First-principles data

- tungsten silicide (I4/mmm), C11b crystal, pulled along [001], hydrostatic confining pressure held at 4 GPa, other stresses relaxed, stress and strain exclude the hydrostatic preload: r2SCAN strain enthalpy at 1% tensile strain 2.3 meV/atom, strain enthalpy at 2.5% tensile strain 13.8 meV/atom, strain enthalpy at 5% tensile strain 51.1 meV/atom, strain enthalpy at 7.5% tensile strain 106.0 meV/atom
- the gas-phase dissociation CH2=CMeCOOMe⁻ → CH3C(CH2)CO2⁻ + CH3, parent molecule: methyl methacrylate: ωB97M-V//ωB97X-D3(BJ) (remark: not checked against measurements; the ion is at best metastable) dissociation energy D_0 0.21 eV
- pair of neutral V and Zr atoms in vacuum, lowest electronic state found, head-on collision, vs. center-of-mass energy: scalar-relativistic LDA (remark: not checked against measurements) closest-approach distance at 1000 eV 0.576 angstrom, closest-approach distance at 3000 eV 0.397 angstrom
- rutile-type TiO2 with 2 substitutional Al on the Ti sublattice and 1 vacancy on the O sublattice per 16-formula-unit cell, lowest arrangement found, (100) film at 0% biaxial strain, space group Cm, the ideal rutile cell's axes, single domain at 0 K and fixed strain: PBEsol (remark: the same calculation in r2SCAN+rVV10 missed its lab check; functionals give different space groups; undoped rutile TiO2 comes out much too soft) mean zero-frequency dielectric permittivity ε(0) 169, out-of-plane static dielectric constant 114, total (electronic + ionic) dielectric constant along a 115, static dielectric constant along b 115, zero-frequency relative permittivity for E ∥ c 278
- FeSi-type ruthenium monosilicide (P213), Cu_i: HSE06 (remark: a lower state may be missing; a further charge may be stable; this method missed its lab check) most positive stable charge state 1 e, lower limit of the stable charge states 0.00 e
- decomposition of chemisorbed or physisorbed SiH2I to surface-bound SiHI and H on Co/Si-terminated CoSi(100): r²SCAN+rVV10//rev-vdW-DF2 (remark: not checked against measurements; a bond is so stretched that an adsorbate may be little more than its pieces; the slab's lower magnetic state isn't used) ΔE_r (each adsorbed species calculated separately) 0.34 eV
- amorphous mixed oxide of indium, gallium and zinc in the atomic proportions 2:1:1, O atom (bonded to 2 Ga and 1 Zn; 2.99 Å from the defect) at interstitial H (charge -1; as H on metal; nearest metals Zn at 1.7 Å, Zn at 1.7 Å, In at 2.5 Å, Ga at 3.0 Å and Zn at 3.2 Å): r2SCAN (remark: not checked against measurements; a learned potential made the glass; usually not the lowest form at this charge; without the cell's charged background, about 0.2 eV higher per unit of positive charge; with the core hole its sign may differ) initial-state O 1s core-level shift (CLS) from the mean O binding energy in the defect-free film 0.27 eV, initial-state O 1s core-level binding energy shift relative to the same atom in the defect-free structure -0.24 eV
- hydroxylated m-HfO2(-111) with terminal and bridging OH coverages of 2.3 and 2.3 nm⁻², C atom (in C8H8O2Ru; bonded to O and Ru; one of 2 alike) of the adsorbed product of the step Ru(chd)(CO)3 → Ru(chd)(CO)2* + CO (chd = 1,3-cyclohexadiene), at a coverage of 0.76/nm²: r²SCAN ΔSCF on r²SCAN+rVV10 geometries (remark: not checked against measurements; the product may have lower forms) core-level C 1s binding-energy shift (relative to C bonded to O and Ru in gaseous Ru(chd)(CO)3) -1.17 eV, initial-state part of the C 1s shift (relative to C bonded to O and Ru in gaseous Ru(chd)(CO)3) -0.24 eV, final-state (screening) part of the C 1s shift (relative to C bonded to O and Ru in gaseous Ru(chd)(CO)3) -0.93 eV